Ga7Ag (space group No. 225) was studied in rev-vdW-DF2 (remark: doubtful), where its density of states N(E) averaged over approximately EF ± 0.4 eV equals 0.418 states/eV per atom.
Within PBEsol, a neutral Zr vacancy in MoZrSi4C6 (space group No. 25) (48-atom simulation cell) is found to have a density of states N(E) averaged over approximately EF ± 0.4 eV of 0.195 states/eV per atom.
Within HSE12s, Ru replacing Ti in Cu3Au-type Pt3Ti (site fraction 1/8) (remark: doubtful) is found to have a density of states N(E) averaged over approximately EF ± 0.4 eV of 0.270 states/eV per atom.
Within HSE06, a neutral Ir vacancy in Cr2Ir (space group Fd-3m) (24-atom cell) is found to have a density of states N(E) averaged over approximately EF ± 0.4 eV of 0.542 states/eV per atom.
Within r2SCAN+SOC, Pd5SnSi (space group P4/mmm) is found to have a density of states N(E) averaged over approximately EF ± 0.4 eV of 0.199 states/eV per atom.
Al replacing Sc (site 2 of 3) in Sc5SeS5 (space group No. 2) (site fraction 1/15) was studied in HSE06, where its density of states N(E) averaged over approximately EF ± 0.4 eV equals 0.296 states/eV per atom.
A neutral Al vacancy (8-fold site) in Al2Cu2Pt (space group No. 156) (30-atom simulation cell) was studied in PBEsol, where its density of states N(E) averaged over approximately EF ± 0.4 eV equals 0.352 states/eV per atom.
Within r2SCAN, Pb substituting for Ge in LaIr2GeP (space group Cmme) (1 in 6) is found to have a density of states N(E) averaged over approximately EF ± 0.4 eV of 0.504 states/eV per atom.
Within optB88-vdW, Nb substituting for Hf in Hf2Si (space group I4/mcm) (1 in 16) is found to have a density of states N(E) averaged over approximately EF ± 0.4 eV of 0.447 states/eV per atom.
Within r2SCAN+rVV10, a neutral Zn interstitial in ZnNi2Se4 (space group I41/amd) (28-atom cell) (remark: doubtful: a label or description may not fit the structure that was computed) is found to have a density of states N(E) averaged over approximately EF ± 0.4 eV of 0.593 states/eV per atom.
ScYSe2 (space group No. 160) was studied in r2SCAN, where its density of states N(E) averaged over approximately EF ± 0.4 eV equals 0.441 states/eV per atom.
Within optB88-vdW, P replacing S in Sc3Te2S2 (space group No. 2) (site fraction 1/10) is found to have a density of states N(E) averaged over approximately EF ± 0.4 eV of 0.303 states/eV per atom.